DD-RSH-CAM with spin-orbit coupling run on AlNb₄O₁₄SiSr₃Y (P2₁) finished: theoretical DD-RSH-CAM direct–fundamental gap difference Eg,dir − Eg = 0.13 eV
DD-RSH-CAM run on AlC₂NSi₂ (P3m1) finished: theoretical DD-RSH-CAM direct–fundamental gap difference Eg,dir − Eg = 1.61 eV
DD-RSH-CAM with spin-orbit coupling run on GeOsSe (Pmn2₁) finished: theoretical DD-RSH-CAM direct–fundamental gap difference Eg,dir − Eg = 0.28 eV
DD-RSH-CAM with spin-orbit coupling run on TlGaO2 (R32) finished: theoretical DD-RSH-CAM direct–fundamental gap difference Eg,dir − Eg = 0.21 eV
DD-RSH-CAM with spin-orbit coupling run on Al₂O₄Sr (C2) finished: theoretical DD-RSH-CAM direct–fundamental gap difference Eg,dir − Eg = 0.15 eV
DD-RSH-CAM with spin-orbit coupling run on P₂SiZn (P-4m2) finished: theoretical DD-RSH-CAM direct–fundamental gap difference Eg,dir − Eg = 0.00 eV
DD-RSH-CAM with spin-orbit coupling run on O₃SbSr (P2₁/c) finished: theoretical DD-RSH-CAM direct–fundamental gap difference Eg,dir − Eg = 0.92 eV
DD-RSH-CAM with spin-orbit coupling run on GeMgP₂ (I-42d) finished: theoretical DD-RSH-CAM direct–fundamental gap difference Eg,dir − Eg = 0.00 eV
DD-RSH-CAM with spin-orbit coupling run on Al₃BaLiN₄ (P4₂/m) finished: theoretical DD-RSH-CAM direct–fundamental gap difference Eg,dir − Eg = 0.11 eV
DD-RSH-CAM with spin-orbit coupling run on ZnIn2GeN4 (Pmn21) finished: theoretical DD-RSH-CAM direct–fundamental gap difference Eg,dir − Eg = 0.00 eV
DD-RSH-CAM with spin-orbit coupling run on CaO₄Te (Pbcn) finished: theoretical DD-RSH-CAM direct–fundamental gap difference Eg,dir − Eg = 0.00 eV
DD-RSH-CAM run on BLiS₂ (I-42d) finished: theoretical DD-RSH-CAM direct–fundamental gap difference Eg,dir − Eg = 0.00 eV
DD-RSH-CAM with spin-orbit coupling run on Sn3O4F4 (P-4m2) finished: theoretical DD-RSH-CAM direct–fundamental gap difference Eg,dir − Eg = 0.39 eV
DD-RSH-CAM with spin-orbit coupling run on As₂GaInP₂SnZn (P-42₁m) finished: theoretical DD-RSH-CAM direct–fundamental gap difference Eg,dir − Eg = 0.00 eV
DD-RSH-CAM with spin-orbit coupling run on As₂BeSi (Pmc2₁) finished: theoretical DD-RSH-CAM direct–fundamental gap difference Eg,dir − Eg = 0.33 eV
DD-RSH-CAM with spin-orbit coupling run on BiI₅Sn (C2/m) finished: theoretical DD-RSH-CAM direct–fundamental gap difference Eg,dir − Eg = 0.02 eV